Computed values

Compound, Symmetry, Theory, μ0M [T], Spin polarization at EF [%]
Sn6Mg7La4, "C2/m, No. 12", DFT (r2SCAN), 0.016, 14